First-principles data

Formula	Space group	System	Theory	Electron affinity [eV]
SrCaMgAsSb	Cmc21	(100) surface, slab thickness = 4.5 Å	DFT-r2SCAN	2.8